First-principles data

r2SCAN meta-GGA run on ZrAu2Ga, (110) film, about 9 Å thick, with Cu for the outermost Au finished: density of states N(E) averaged over approximately EF ± 0.2 eV = 0.573 states/eV per atom
vdW-DF2 run on W4TeS7 (space group Pm) (remark: doubtful: it includes the strain energy of another functional's geometry) finished: enthalpy of formation = -0.58 eV per atom